Relaxed structures from a DFT study of Mg on Ga's site at the P core of the Lomer edge dislocation in GaP (F-43m)

They can include metastable forms and reference structures, such as a clean host or a free molecule. Learned potentials proposed many of the starting structures, and made any amorphous part.

The defect in the dipole's cell (Ga279MgP280, net moment 1 μB), relaxed in r2SCAN:
560
Lattice="19.1433 -19.3605 -1.9294 19.1434 19.3605 1.9258 0 0 15.4207" pbc="T T T"
Ga 19.173 -17.294 -0.003
P 21.191 -15.914 -0.003
P 17.393 -15.832 0.01
Ga 19.664 -11.764 -0.002
Ga 23.499 -11.807 -0.003
Ga 15.911 -11.671 -0.003
Ga 12.147 -11.507 -0.003
P 25.495 -10.462 -0.003
P 21.601 -10.385 -0.003
P 10.207 -10.25 -0.001
P 14.078 -10.258 -0.003
P 17.821 -10.332 -0.003
Ga 8.285 -6.415 0
Ga 12.124 -6.415 -0.003
Ga 15.88 -6.305 -0.004
Ga 19.604 -6.221 -0.003
Ga 23.464 -6.206 -0.003
Ga 27.393 -6.127 -0.003
Ga 31.316 -6.13 -0.003
P 10.205 -5.168 -0.001
P 6.455 -5.019 0.001
P 13.955 -5.019 -0.004
P 17.666 -4.839 -0.003
P 21.478 -4.827 -0.003
P 25.366 -4.77 -0.003
P 33.333 -4.775 -0.003
P 29.352 -4.664 -0.003
Ga 8.99 -1.199 0
Ga 11.422 -1.2 -0.001
Ga 5.321 -0.789 0
Ga 15.099 -0.79 -0.002
Ga 1.479 -0.709 0
Ga 18.955 -0.713 -0.002
Ga 22.841 -0.666 -0.002
Ga 26.812 -0.564 -0.002
Mg 32.018 -0.611 -0.002
Ga 35.882 -0.636 -0.004
P 18.776 -18.643 1.922
Ga 17.596 -14.49 1.934
Ga 21.399 -14.55 1.925
P 23.41 -13.204 1.924
P 19.553 -13.125 1.929
P 15.833 -12.993 1.925
Ga 10.206 -8.962 1.926
Ga 14.073 -8.967 1.924
Ga 17.829 -8.993 1.924
Ga 21.608 -8.996 1.925
Ga 25.491 -9.028 1.924
P 8.269 -7.703 1.928
P 12.143 -7.702 1.925
P 15.948 -7.619 1.924
P 19.696 -7.589 1.924
P 23.538 -7.612 1.925
P 27.419 -7.571 1.925
Ga 10.201 -3.893 1.926
Ga 6.56 -3.711 1.929
Ga 13.848 -3.71 1.923
Ga 17.477 -3.482 1.924
Ga 21.299 -3.451 1.925
Ga 25.245 -3.366 1.923
P 8.452 -2.436 1.927
P 11.955 -2.439 1.928
P 4.905 -2.126 1.927
P 15.505 -2.127 1.926
P 19.293 -2.063 1.925
P 23.154 -2.032 1.924
P 35.529 -2.028 1.915
P 27.172 -1.931 1.924
Ga 7.862 1.829 1.927
Ga 12.552 1.826 1.927
Ga 3.888 2.017 1.927
Ga 16.531 2.012 1.927
Ga 20.392 2.06 1.926
Ga 24.178 2.122 1.924
Ga 34.572 2.155 1.918
Ga 27.689 2.601 1.933
Ga 30.988 2.564 1.883
P 10.209 2.978 1.927
P 5.996 3.327 1.926
P 14.423 3.321 1.928
P 18.375 3.44 1.927
P 22.193 3.496 1.927
P 25.745 3.791 1.932
P 32.939 3.767 1.922
P 29.353 4.133 1.934
Ga 8.272 7.412 1.927
Ga 12.145 7.412 1.927
Ga 16.061 7.55 1.928
Ga 19.899 7.588 1.928
Ga 23.644 7.695 1.927
Ga 27.411 7.856 1.925
P 10.208 8.875 1.927
P 14.064 8.896 1.927
P 17.961 8.966 1.928
P 21.734 9.029 1.928
P 25.478 9.104 1.927
Ga 19.948 13.142 1.927
Ga 23.673 13.057 1.928
Ga 16.09 13.153 1.927
P 18.074 14.534 1.926
P 21.888 14.522 1.926
Ga 33.429 -3.391 1.951
Ga 29.387 -3.253 1.955
P 31.5 -2.005 1.999
Ga 19.159 -17.301 3.85
Ga 35.845 -0.668 3.841
Ga 26.798 -0.576 3.845
P 34.03 0.794 3.835
P 28.232 1.303 3.849
P 30.473 1.294 3.84
Ga 33.037 5.088 3.844
P 17.359 -15.863 3.851
P 21.178 -15.918 3.851
Ga 19.663 -11.763 3.856
Ga 23.497 -11.808 3.852
Ga 15.909 -11.67 3.851
Ga 12.148 -11.503 3.855
P 25.494 -10.463 3.852
P 21.6 -10.384 3.853
P 14.079 -10.255 3.853
P 17.82 -10.332 3.852
P 10.207 -10.248 3.855
Ga 8.285 -6.415 3.855
Ga 12.124 -6.414 3.852
Ga 15.879 -6.304 3.851
Ga 19.603 -6.221 3.852
Ga 23.461 -6.206 3.852
Ga 27.38 -6.143 3.862
Ga 31.319 -6.142 3.86
P 10.205 -5.167 3.854
P 6.455 -5.019 3.856
P 13.955 -5.019 3.852
P 17.665 -4.838 3.852
P 21.476 -4.826 3.852
P 25.363 -4.772 3.851
P 33.35 -4.802 3.868
P 29.337 -4.693 3.869
Ga 8.987 -1.198 3.855
Ga 11.419 -1.199 3.854
Ga 5.31 -0.789 3.854
Ga 15.099 -0.79 3.853
Ga 1.452 -0.711 3.851
Ga 18.956 -0.714 3.853
Ga 22.843 -0.669 3.851
Ga 31.885 -0.614 3.855
P 7.42 0.508 3.853
P 12.991 0.504 3.855
P 3.51 0.669 3.853
P 16.902 0.666 3.854
P 20.777 0.715 3.853
P 24.664 0.789 3.852
Ga 10.208 4.449 3.855
Ga 6.155 4.712 3.854
Ga 14.26 4.708 3.855
Ga 18.161 4.806 3.855
Ga 21.975 4.854 3.854
Ga 25.653 5.104 3.859
Ga 29.349 5.375 3.856
P 8.25 5.964 3.854
P 12.167 5.962 3.854
P 16.15 6.151 3.855
P 20.015 6.221 3.855
P 23.716 6.376 3.857
P 27.415 6.581 3.857
P 31.284 6.58 3.854
Ga 10.208 10.322 3.855
Ga 14.069 10.33 3.855
Ga 17.951 10.358 3.854
Ga 21.725 10.369 3.855
Ga 25.482 10.395 3.854
P 16.023 11.741 3.854
P 23.607 11.741 3.855
P 12.139 11.787 3.855
P 19.859 11.771 3.854
Ga 18.243 15.916 3.851
Ga 22.074 15.88 3.854
P 20.26 17.299 3.85
P 18.775 -18.644 5.78
Ga 21.393 -14.553 5.779
Ga 17.58 -14.509 5.779
P 23.405 -13.207 5.778
P 19.541 -13.135 5.779
P 15.834 -12.992 5.779
Ga 10.206 -8.959 5.782
Ga 14.073 -8.964 5.78
Ga 17.828 -8.993 5.779
Ga 21.608 -8.994 5.779
Ga 25.486 -9.034 5.782
P 8.269 -7.701 5.783
P 12.143 -7.701 5.78
P 15.949 -7.617 5.779
P 19.695 -7.589 5.779
P 23.538 -7.612 5.779
P 27.414 -7.581 5.785
Ga 10.201 -3.892 5.782
Ga 6.56 -3.711 5.785
Ga 13.847 -3.71 5.779
Ga 17.477 -3.483 5.78
Ga 21.298 -3.451 5.78
Ga 25.237 -3.373 5.778
Ga 33.468 -3.382 5.78
Ga 29.359 -3.24 5.781
P 8.451 -2.436 5.782
P 11.955 -2.438 5.783
P 4.905 -2.126 5.782
P 15.505 -2.127 5.781
P 19.293 -2.063 5.781
P 23.154 -2.032 5.78
P 35.544 -2.031 5.776
P 27.161 -1.928 5.778
P 31.544 -1.935 5.799
Ga 7.857 1.828 5.781
Ga 12.552 1.826 5.782
Ga 3.878 2.014 5.781
Ga 16.532 2.011 5.781
Ga 20.395 2.059 5.781
Ga 24.181 2.119 5.779
Ga 34.518 2.112 5.766
Ga 27.703 2.577 5.777
Ga 31 2.569 5.769
P 10.206 2.977 5.781
P 5.989 3.325 5.78
P 14.423 3.321 5.782
P 18.377 3.439 5.782
P 22.197 3.494 5.781
P 25.759 3.777 5.781
P 32.941 3.773 5.777
P 29.353 4.124 5.78
Ga 8.27 7.411 5.782
Ga 12.145 7.41 5.782
Ga 16.062 7.548 5.783
Ga 19.899 7.588 5.782
Ga 23.644 7.696 5.784
Ga 27.41 7.86 5.783
P 10.207 8.873 5.782
P 14.065 8.894 5.782
P 17.962 8.966 5.782
P 21.733 9.03 5.783
P 25.477 9.106 5.783
Ga 16.105 13.136 5.79
Ga 19.951 13.141 5.781
Ga 23.674 13.057 5.782
P 18.078 14.534 5.78
P 21.889 14.522 5.782
Ga 19.159 -17.301 7.71
P 17.359 -15.862 7.708
P 21.178 -15.918 7.707
Ga 19.663 -11.764 7.702
Ga 23.494 -11.811 7.706
Ga 15.908 -11.67 7.708
Ga 12.148 -11.503 7.707
P 25.491 -10.468 7.707
P 21.599 -10.385 7.704
P 14.079 -10.255 7.706
P 17.82 -10.332 7.706
P 10.207 -10.248 7.708
Ga 8.285 -6.414 7.711
Ga 12.124 -6.414 7.708
Ga 15.879 -6.304 7.707
Ga 19.603 -6.221 7.707
Ga 23.461 -6.208 7.707
Ga 27.382 -6.137 7.708
Ga 31.321 -6.139 7.708
P 10.205 -5.167 7.71
P 6.455 -5.019 7.712
P 13.955 -5.018 7.707
P 17.665 -4.838 7.708
P 21.477 -4.826 7.708
P 25.363 -4.772 7.708
P 33.343 -4.782 7.708
P 29.35 -4.672 7.708
Ga 8.986 -1.197 7.71
Ga 11.419 -1.198 7.709
Ga 5.309 -0.789 7.71
Ga 15.099 -0.79 7.708
Ga 1.452 -0.712 7.71
Ga 18.956 -0.714 7.709
Ga 22.843 -0.67 7.708
Ga 35.853 -0.672 7.706
Ga 26.795 -0.578 7.708
Ga 31.913 -0.581 7.708
P 7.419 0.508 7.709
P 12.991 0.505 7.71
P 3.508 0.668 7.709
P 16.902 0.666 7.709
P 20.778 0.714 7.709
P 24.664 0.788 7.709
P 34.036 0.791 7.706
P 28.232 1.3 7.707
P 30.473 1.298 7.707
Ga 10.207 4.447 7.709
Ga 6.151 4.71 7.708
Ga 14.26 4.707 7.71
Ga 18.163 4.805 7.709
Ga 21.978 4.852 7.709
Ga 25.661 5.096 7.708
Ga 33.04 5.09 7.706
Ga 29.353 5.367 7.707
P 8.247 5.961 7.708
P 12.166 5.96 7.709
P 16.151 6.149 7.71
P 20.017 6.219 7.709
P 23.722 6.37 7.709
P 27.42 6.577 7.708
P 31.284 6.576 7.707
Ga 10.207 10.316 7.712
Ga 14.072 10.324 7.712
Ga 17.956 10.352 7.713
Ga 21.725 10.37 7.71
Ga 25.481 10.398 7.709
P 16.028 11.732 7.715
P 23.606 11.743 7.71
P 12.14 11.779 7.713
P 19.859 11.771 7.709
Ga 18.255 15.909 7.707
Ga 22.075 15.88 7.709
P 20.26 17.299 7.707
P 18.776 -18.643 9.639
Ga 21.398 -14.55 9.633
Ga 17.596 -14.49 9.625
P 23.409 -13.205 9.634
P 19.553 -13.125 9.629
P 15.833 -12.992 9.634
Ga 10.207 -8.962 9.637
Ga 14.073 -8.967 9.635
Ga 17.829 -8.994 9.633
Ga 21.607 -8.997 9.633
Ga 25.486 -9.035 9.632
P 8.27 -7.703 9.638
P 12.143 -7.702 9.635
P 15.948 -7.619 9.634
P 19.695 -7.589 9.634
P 23.537 -7.613 9.634
P 27.414 -7.582 9.63
Ga 10.201 -3.892 9.637
Ga 6.56 -3.711 9.64
Ga 13.847 -3.71 9.634
Ga 17.477 -3.482 9.635
Ga 21.298 -3.452 9.636
Ga 25.237 -3.373 9.637
Ga 33.467 -3.382 9.635
Ga 29.359 -3.239 9.634
P 8.451 -2.436 9.637
P 11.955 -2.438 9.637
P 4.905 -2.126 9.638
P 15.505 -2.127 9.636
P 19.293 -2.063 9.636
P 23.153 -2.032 9.637
P 35.544 -2.031 9.637
P 27.161 -1.928 9.637
P 31.544 -1.934 9.616
Ga 7.856 1.828 9.637
Ga 12.552 1.826 9.637
Ga 3.878 2.014 9.637
Ga 16.532 2.011 9.637
Ga 20.395 2.059 9.637
Ga 24.181 2.119 9.638
Ga 34.518 2.113 9.645
Ga 27.703 2.577 9.638
Ga 31 2.569 9.645
P 10.206 2.977 9.637
P 5.988 3.325 9.636
P 14.423 3.321 9.638
P 18.377 3.439 9.638
P 22.197 3.494 9.637
P 25.759 3.777 9.635
P 32.941 3.774 9.636
P 29.353 4.124 9.635
Ga 8.269 7.408 9.636
Ga 12.145 7.406 9.637
Ga 16.063 7.545 9.638
Ga 19.902 7.584 9.637
Ga 23.644 7.696 9.634
Ga 27.41 7.86 9.633
P 10.207 8.868 9.637
P 14.066 8.889 9.637
P 17.965 8.96 9.638
P 21.734 9.03 9.636
P 25.478 9.106 9.635
Ga 16.102 13.143 9.637
Ga 19.951 13.14 9.638
Ga 23.674 13.057 9.638
P 18.078 14.534 9.637
P 21.889 14.523 9.637
P 17.394 -15.832 11.55
P 33.35 -4.802 11.547
P 29.337 -4.693 11.547
Ga 19.174 -17.294 11.563
P 21.191 -15.914 11.561
Ga 19.664 -11.764 11.56
Ga 23.498 -11.808 11.562
Ga 15.911 -11.671 11.562
Ga 12.147 -11.507 11.565
P 25.495 -10.462 11.563
P 21.601 -10.385 11.561
P 10.207 -10.25 11.564
P 14.078 -10.258 11.562
P 17.821 -10.332 11.561
Ga 8.286 -6.416 11.566
Ga 12.124 -6.415 11.563
Ga 15.879 -6.305 11.561
Ga 19.603 -6.221 11.562
Ga 23.461 -6.207 11.563
Ga 27.38 -6.144 11.553
Ga 31.319 -6.141 11.556
P 10.205 -5.168 11.564
P 6.456 -5.02 11.567
P 13.955 -5.019 11.562
P 17.665 -4.839 11.563
P 21.476 -4.827 11.563
P 25.362 -4.773 11.564
Ga 8.987 -1.197 11.565
Ga 11.419 -1.198 11.564
Ga 5.31 -0.789 11.566
Ga 15.1 -0.79 11.564
Ga 1.452 -0.711 11.568
Ga 18.956 -0.714 11.564
Ga 22.843 -0.669 11.565
Ga 35.846 -0.668 11.572
Ga 26.798 -0.576 11.571
Ga 31.885 -0.613 11.561
P 7.42 0.508 11.564
P 12.991 0.504 11.566
P 3.51 0.669 11.565
P 16.902 0.666 11.565
P 20.777 0.715 11.565
P 24.664 0.789 11.566
P 34.031 0.795 11.576
P 28.232 1.303 11.566
P 30.474 1.295 11.573
Ga 10.208 4.447 11.564
Ga 6.154 4.711 11.563
Ga 14.26 4.707 11.566
Ga 18.162 4.805 11.565
Ga 21.976 4.853 11.565
Ga 25.654 5.104 11.558
Ga 33.037 5.088 11.569
Ga 29.35 5.375 11.559
P 8.249 5.962 11.564
P 12.167 5.96 11.565
P 16.15 6.149 11.566
P 20.016 6.22 11.566
P 23.716 6.375 11.561
P 27.415 6.582 11.559
P 31.284 6.58 11.559
Ga 10.207 10.315 11.562
Ga 14.072 10.324 11.563
Ga 17.957 10.352 11.563
Ga 21.726 10.368 11.565
Ga 25.483 10.395 11.564
P 16.028 11.731 11.56
P 23.607 11.741 11.565
P 12.14 11.779 11.561
P 19.86 11.77 11.565
Ga 18.255 15.909 11.566
Ga 22.075 15.88 11.565
P 20.26 17.299 11.565
P 31.5 -2.004 13.417
P 18.816 -18.639 13.49
Ga 17.595 -14.492 13.49
Ga 21.401 -14.549 13.49
P 23.412 -13.203 13.49
P 19.553 -13.126 13.489
P 15.836 -12.991 13.49
Ga 10.206 -8.962 13.492
Ga 14.073 -8.967 13.49
Ga 17.829 -8.994 13.489
Ga 21.608 -8.996 13.489
Ga 25.491 -9.028 13.49
P 8.269 -7.703 13.493
P 12.143 -7.703 13.491
P 15.948 -7.62 13.489
P 19.696 -7.59 13.49
P 23.538 -7.612 13.49
P 27.419 -7.571 13.49
Ga 10.201 -3.893 13.492
Ga 6.56 -3.711 13.495
Ga 13.848 -3.711 13.489
Ga 17.477 -3.483 13.49
Ga 21.299 -3.451 13.491
Ga 25.245 -3.367 13.492
Ga 33.429 -3.392 13.464
Ga 29.386 -3.252 13.46
P 8.452 -2.436 13.492
P 11.956 -2.439 13.492
P 4.905 -2.126 13.494
P 15.505 -2.127 13.491
P 19.293 -2.063 13.491
P 23.154 -2.032 13.492
P 35.53 -2.029 13.498
P 27.171 -1.931 13.491
Ga 7.862 1.829 13.492
Ga 12.552 1.826 13.493
Ga 3.888 2.016 13.491
Ga 16.531 2.012 13.492
Ga 20.392 2.06 13.492
Ga 24.178 2.122 13.494
Ga 34.572 2.156 13.494
Ga 27.689 2.601 13.483
Ga 30.988 2.564 13.531
P 10.209 2.978 13.492
P 5.995 3.327 13.491
P 14.423 3.321 13.494
P 18.375 3.44 13.493
P 22.193 3.495 13.492
P 25.745 3.79 13.484
P 32.939 3.767 13.49
P 29.353 4.133 13.481
Ga 8.271 7.411 13.492
Ga 12.145 7.41 13.492
Ga 16.062 7.548 13.493
Ga 19.899 7.588 13.493
Ga 23.644 7.695 13.491
Ga 27.41 7.857 13.49
P 10.208 8.873 13.492
P 14.065 8.894 13.493
P 17.962 8.966 13.494
P 21.734 9.029 13.493
P 25.478 9.104 13.492
Ga 16.105 13.136 13.484
Ga 19.951 13.141 13.493
Ga 23.675 13.056 13.493
P 18.078 14.533 13.493
P 21.89 14.522 13.492
P 7.428 0.509 15.419
P 12.992 0.504 15.421
P 3.527 0.671 15.42
P 16.901 0.666 15.42
P 20.775 0.715 15.419
P 24.661 0.79 15.419
P 34.148 0.886 15.417
P 28.193 1.347 15.418
P 30.406 1.279 15.417
Ga 10.209 4.449 15.42
Ga 6.156 4.713 15.419
Ga 14.26 4.708 15.421
Ga 18.161 4.807 15.42
Ga 21.975 4.854 15.42
Ga 25.656 5.101 15.418
Ga 33.043 5.086 15.417
Ga 29.35 5.364 15.418
P 8.251 5.964 15.42
P 12.167 5.963 15.42
P 16.15 6.151 15.421
P 20.015 6.221 15.421
P 23.718 6.374 15.419
P 27.419 6.578 15.418
P 31.284 6.573 15.417
Ga 10.208 10.322 15.419
Ga 14.069 10.33 15.419
Ga 17.951 10.358 15.421
Ga 21.725 10.369 15.421
Ga 25.482 10.395 15.42
P 16.023 11.741 15.421
P 23.607 11.741 15.421
P 12.139 11.787 15.419
P 19.859 11.771 15.421
Ga 18.244 15.917 15.421
Ga 22.074 15.879 15.419
P 20.26 17.299 15.421
